Computed values

DD-RSH-CAM gives dysprosium-site strontium (Sr_Dy) in Dy2O3 (space group No. 206) (on the 8a site with 6 O neighbours at a mean 2.28 Å) (remark: the host's gap may be too wide; this method missed its lab check; 4f levels left out) a (+1/-1) level relative to the valence band maximum of 1.75 eV and a (+1/-1) level's depth below the conduction band minimum of 4.98 eV. r²SCAN with HSE06 band edges gives tin-site platinum (Pt_Sn) in rutile SnO2 (remark: such peaks were too low in GaN) an E_em (radiative e⁻ capture, initial charge +1) of 1.05 eV. DFT-HSE06 predicts that interstitial chlorine (Cl_i) in alpha-TeO2 (space group No. 92) (remark: this charge state isn't settled) has a closest chlorine–oxygen distance, charge state +3 of 1.65 Å. r²SCAN on HSE06 geometries predicts that an aluminum–sodium defect pair (Al_Si–Na_i) in alpha-quartz SiO2 (charge +1, spin 1/2, about C1 symmetry, nucleus: Na with 6 O at 2.18 to 2.55 Å, part of the defect, 3.45 Å from the atom with the most spin) (remark: HSE06, which gave the structure, may spread the hole too far) has an e²qQ/h for ²³Na of -5.31 MHz and a site spin magnetisation (Voronoi-cell integration) of 0.000 electrons. DFT-r2SCAN gives an O atom (bonded to 1 Ga and 2 Zn; 2.64 Å from the defect) at an O vacancy holding two H (charge +2; as one H on metal and a hydroxyl; the missing O was bonded to 1 Ga and 3 Zn; nearest metals Ga at 1.7 Å, Zn at 2.3 Å, Zn at 2.8 Å, Zn at 3.0 Å and Zn at 3.4 Å) in amorphous gallium-zinc oxide (1:2 Ga:Zn) (remark: such values missed their lab check; a learned potential made the glass) a ¹⁷O quadrupolar coupling constant C_Q of 4.33 MHz and an asymmetry parameter η of the electric field gradient tensor of 0.60. r²SCAN+rVV10 predicts that interstitial argon (Ar_i) in Te-I has a closest argon–tellurium distance, charge state 0 of 3.09 Å. DFT-HSE06 gives the molecular O2 interstitial defect in amorphous InZnO (In/Zn = 1/5) (at a site beside a void where it rests at charge 0 as a triplet O2 molecule, with O bonded to Zn at 2.26 Å, and O bonded to Zn at 2.24 Å, Fermi level at the conduction band minimum, against O2 gas) (remark: a learned potential made the glass; not checked against measurements, and a related check on crystals missed; without dispersion; one site in one model) an energy of formation for charge state -1 of 0.36 eV and an energy of formation for charge state -2 of 0.11 eV. r²SCAN+rVV10 on rev-vdW-DF2 geometries gives an ordered monolayer of the sulfonic acid C10H5F17O3S (R-SO3H → RSO3* + ½ H2, R = 1H,1H,2H,2H-perfluorodecyl) on clean Ag(111) (remark: this kind of calculation missed its lab check) a packing density with the lowest energy per molecule among 2.32, 2.78 and 3.47 of 3.47 molecules/nm². DFT-HSE06 predicts that an oxygen–tin defect pair (O_C–Sn_C) in diamond (C) (charge +1, spin 1/2, about Cs symmetry, nucleus: O with 2 C at 1.45 Å and 1 Sn at 1.88 Å, part of the defect, 2.09 Å from the atom with the most spin) has an isotropic part of the ¹⁷O hyperfine tensor of -215 MHz, a uniaxial hyperfine constant b of the oxygen-17 nucleus (A∥ = a + 2b) of -11.8 MHz, a ¹⁷O quadrupole coupling constant of -10.5 MHz, a η_Q of 0.63, a site spin magnetisation (Voronoi-cell integration) of 0.087 electrons and a s contribution to the site's PAW-sphere spin magnetisation of 0.022 electrons. RPBE-D3//r²SCAN+rVV10 predicts that CF2 on fluorinated r-GeO2(110) with terminal and bridging F densities of 5.6 and 5.6 nm⁻² (coverage 0.93 per nm², intact) (remark: not checked against measurements; depends on the slab's thickness; at best metastable, as a reacted form is lower in r2SCAN+rVV10) has an adsorption energy, defined as E(adsorbate/surface) − E(surface) − E(free adsorbate) of -0.15 eV. r²SCAN molecular dynamics predicts that the recoil ejection of GeCl from the surface of Si0.5Ge0.5(100)-(2 × 1) with singly H-capped dimer atoms and 6.5 × 10¹⁴ cm⁻² of H replaced by Cl (kick along the outward normal to the group GeCl as a whole, which has 3 Ge-Si bonds to the surface and whose Ge lies 2.09 Å below the highest atom, 1.22 nm² cell at 0 K, one trajectory after a recoil of 7.902 eV) has a GeCl height at 14.89 fs relative to its initial position of 0.55 Å, a GeCl height at 30.22 fs relative to its initial position of 1.05 Å, a GeCl height at 47.61 fs relative to its initial position of 1.52 Å, a GeCl height at 72.01 fs relative to its initial position of 2.06 Å, a GeCl height at 95.86 fs relative to its initial position of 2.51 Å and a GeCl height at 127.66 fs relative to its initial position of 3.03 Å. DFT-r2SCAN predicts that an O atom (bonded to 1 In, 2 Ga and 1 Zn at 1.93 to 2.16 Å) in amorphous phase of In-Ga-Zn-O with 3:2:1 cation stoichiometry (defect-free, quenched sample 8) (remark: such values missed their lab check; a learned potential made the glass) has a ¹⁷O quadrupolar coupling constant C_Q of 1.04 MHz and an asymmetry parameter η of the electric field gradient tensor of 0.67. G0W0@ωB97X-D3(BJ)//ωB97X-D3(BJ) predicts that gaseous Zn(OMe) (name: methoxozinc) (remark: not checked against measurements) has a binding energy of occupied level 7 counted down from the HOMO, degenerate levels counted once of 14.9 eV, a binding energy of occupied level 8 counted down from the HOMO, degenerate levels counted once of 15.1 eV, a binding energy of occupied level 9 counted down from the HOMO, degenerate levels counted once of 17.4 eV, a binding energy of occupied level 10 counted down from the HOMO, degenerate levels counted once of 17.4 eV, a binding energy of occupied level 11 counted down from the HOMO, degenerate levels counted once of 21.6 eV and a binding energy of occupied level 12 counted down from the HOMO, degenerate levels counted once of 29.5 eV. HSE06 on r²SCAN geometries predicts that an O atom (bonded to 3 Ga; 3.53 Å from the defect) at interstitial H (charge -1; as a hydroxyl; nearest metals Ga at 2.5 Å, Ga at 2.5 Å, Ga at 2.7 Å, Ga at 2.9 Å and Ga at 3.1 Å) in Ga2O3 in the amorphous state (remark: such values missed their lab check; a learned potential made the glass; metals trap two of the electrons) has a ¹⁷O quadrupolar coupling constant C_Q of 4.42 MHz. PBEsol on r²SCAN geometries predicts that silicon-site cadmium (Cd_Si) in MoSi2 (space group No. 139) (rich limits set by the pure elements or spontaneous vacancies, ignoring other compounds) (remark: not checked against measurements; may not be converged with the cell's size) has a solution energy of Cd under Mo-rich conditions, relative to bulk Cd of 1.82 eV and a solution energy of Cd under Si-rich conditions, relative to bulk Cd of 2.72 eV. r²SCAN+rVV10 on rescaled rev-vdW-DF2 geometries gives TiN(100) with Ti in place of one N atom 2.1 Å below the surface (Ti relaxes off the site) (remark: the same calculation in rev-vdW-DF2 missed its lab check on pure metals; metastable, as a structure with a displaced host atom lies over 1 eV lower) a substitutional energy of Ti in place of N (Ti from bulk Ti, N to NH3 gas − 3/2 H2) of 9.58 eV. LAK on r²SCAN geometries predicts that an O atom (bonded to 2 Ga and 1 Zn; to 2 Ga and 2 Zn without the defect; 2.27 Å from the defect) at an O vacancy holding two H (charge +2; as one H on metal and a hydroxyl; the missing O was bonded to 2 Ga and 2 Zn; nearest metals Zn at 1.5 Å, Ga at 1.9 Å, Zn at 2.2 Å, Ga at 2.3 Å and Ga at 3.3 Å) in amorphous phase of In-Ga-Zn-O with 1:3:2 cation stoichiometry (remark: such values missed their lab check; a learned potential made the glass; the sign means little, as η is near 1) has a ¹⁷O quadrupolar coupling constant C_Q of -4.64 MHz. RPBE//rev-vdW-DF2 predicts that Zr(C2H5)F3* → ZrF3* + C2H5* on D0₂₃ ZrAl3(110) (Al-terminated) has an activation barrier relative to the adsorbed reactant of 0.74 eV. PBEsol on HSE06 geometries predicts that a fluorine–hydrogen defect pair (F_O–H_i) in θ-Al2O3 (space group No. 12) (charge -1, spin 1/2, on the O site with 3 Al at a mean 1.83 Å, about C1 symmetry, nucleus: O with 3 Al at 1.76 to 1.79 Å, 1.76 Å from the atom with the most spin) (remark: this charge is never the stable one) has an isotropic part of the ¹⁷O hyperfine tensor of -130 MHz, a uniaxial hyperfine constant b of the oxygen-17 nucleus (A∥ = a + 2b) of -8.89 MHz, a ¹⁷O quadrupole coupling constant of 2.89 MHz and a site spin magnetisation (Voronoi-cell integration) of 0.069 electrons. ωB97X-D3(BJ) gives the prereactive complex in the gas-phase abstraction reaction of H atoms with Ta(CH3)3Cl2 forming Ta(CH2)(CH3)2Cl2 and H2 (doublet) a S − ΣS(free reactants) at 298 K, 1 bar of -55.8 J/(mol K), a net charge of the first reactant fragment from Hirshfeld population analysis of -0.02 e and a sum of atomic spin populations over the first reactant of 0.04. PBE0-D3(BJ)//ωB97X-D3(BJ) gives the reactant adduct in the vapor-phase protolysis step RhCl3 + CH3CH2OH → Rh(CH3CH2O)Cl2 + HCl (singlet) (remark: not checked against measurements; a ground state's spin is unsure) a relative enthalpy at 298 K (vs. separated reactants) of -105.4 kJ mol⁻¹. rev-vdW-DF2 predicts that the reaction Co(acac)3* + O* → Co(acac)2* + CH3C(O)2CHC(CH3)O* on Co(0001) (acac: acetylacetonate) (remark: this method puts whole depositions too far uphill) has a ΔE_rxn (species adsorbed separately) of 0.31 eV. DFT-r2SCAN gives an O atom (bonded to 3 Ga at 1.86 to 1.95 Å) in amorphous gallium-zinc oxide (2:1 Ga:Zn) (defect-free, quenched sample 8) (remark: such values missed their lab check; a learned potential made the glass) a ¹⁷O quadrupolar coupling constant C_Q of 7.00 MHz and an asymmetry parameter η of the electric field gradient tensor of 0.39. r²SCAN+rVV10 predicts that the band of the O-H stretch of weakly hydrogen-bonded OH bonded to Ga and W (one mode per cell) at the reacting site before the step O-WF5* + H2O → O-WF4(OH)* + HF (earlier: WF6 binds at O-H and loses F as HF) on a-InGaZnO4 (6.9 OH/nm²) (1.2 nm² cell) (remark: not checked against measurements; one small patch, and a learned potential made the glass) has a per-cell infrared absorption intensity for light polarized normal to the surface of 58 km/mol. rev-vdW-DF2 gives a single H-for-Ir substitution in the uppermost atomic plane of Ir(100) (H sits at the side of the vacancy, whose formation is included) (remark: the real surface reconstructs, unlike this one; metastable, as the impurity lies lower away from the site) a height of H relative to the top atomic plane of the clean surface of -0.51 Å, a deviation of the hydrogen atom from the regular lattice position of 1.14 Å, a minimum H–Ir interatomic distance of 1.89 Å, a q_Bader(H) of -0.06 e and a largest host-lattice atomic displacement u_max of 0.11 Å. BEEF-vdW on rev-vdW-DF2 geometries predicts that an ordered monolayer of the amine C8H19N (R-NH2 → RNH2*, R = octyl) on unmodified ZrN (100) surface (3.18 molecules per nm², 1 per cell) (remark: this kind of calculation missed its lab check; such changes were mostly too negative; its size may be too small, as electrons can leak through the layer) has a Φ_coated − Φ_uncoated of -0.75 eV. DFT-r2SCAN gives ZnTe (F-43m) with Al on 3.12% of the Zn sites (5.6×10²⁰ cm⁻³) (periodic array of neutral dopants, at the undoped r2SCAN+rVV10 lattice, no spin-orbit coupling) (remark: not checked against measurements) an undoped-host L-valley offset E_L − E_c of 0.355 eV and a doping-induced change in the conduction valley offset E_L − E_c of -0.005 eV. optB88-vdW//rev-vdW-DF2 gives the dissociation of SiHCl3* into SiCl3* and H* on the Si-terminated TaSi2(10-12) surface precovered with 7.9 Si atoms/nm² (1.53 nm² cell) (remark: the same calculation in rev-vdW-DF2 missed its lab check on clean surfaces' barriers) an activation barrier relative to the adsorbed reactant of 0.72 eV, a reverse activation barrier from the separately adsorbed products of 0.77 eV and an energy of the activated complex relative to the reactant in the gas phase of 0.12 eV. PBEsol ΔSCF on HSE06 geometries gives a Si atom (bonded to 2 O at 1.63 to 1.64 Å and 2 Si at 2.33 Å; bonded to the added O; 0.6 Å into the Si from the interface) at a Si dangling bond (backed by two Si and one O) with added OH (charge 0; 0.4 Å into the amorphous HfO2 from the interface) in a stack of Si(001)–HfO2 interface (remark: atoms' shifts narrowly missed their lab check; one small model of the interface; the frozen core made Si's shifts 12% too large in test molecules) a Si 2p core-level shift relative to the same atom in the defect-free structure of 0.39 eV, an initial-state component of the Si 2p CLS vs. the same atom in the defect-free cell of 0.28 eV and a Si 2p ΔBE, final-state part (with defect minus without, same atom) of 0.11 eV. r²SCAN with HSE06 band edges predicts that interstitial phosphorus (P_i) in Si2CN4 (space group No. 41) (remark: a lower state may be missing) has an E_ZPL (electron capture, initial charge 0) of 2.98 eV, a d_FC (electron capture, initial charge state 0) of 1.89 eV, an avg. phonon energy (e⁻ capture at q = 0) of 61 meV, a classical nonradiative multiphonon (NMP) barrier for electron capture in charge state 0 of 0.16 eV and a full width at half maximum of the emission band at room temperature for electron capture at charge 0 of 0.88 eV. r²SCAN molecular dynamics gives the recoil ejection of Al from the surface of O-modified Al(110) (2.2 O nm⁻² added to the bare surface) (kick along the outward normal to the Al atom, which has 6 Al-Al and 2 Al-O bonds to the surface and lies 1.29 Å below the highest atom, 0.90 nm² cell at 0 K) (remark: this method missed its lab check on differences between elements' cohesive energies; it probably has to squeeze past another atom; from the kinematics of one elastic head-on hit from behind, so not a sputtering threshold) a min. He ion impact energy for threshold recoil of 18.4 eV, a min. Ne ion impact energy for threshold recoil of 8.46 eV, a min. Ar ion impact energy for threshold recoil of 8.61 eV, a min. Kr ion impact energy for threshold recoil of 11.2 eV, a min. Xe ion impact energy for threshold recoil of 14.6 eV and a lowest primary electron energy able to impart the threshold recoil of 93.4 keV. RPBE predicts that interstitial N at the Σ3 (112)[1-10] symmetric tilt grain boundary in CsCl-type IrAl (one solute atom per 0.88 nm²) (remark: not checked against measurements) has a ΔE_seg for the preferred segregation site, vs an interstitial site in bulk IrAl (<0 = bound) of -1.59 eV.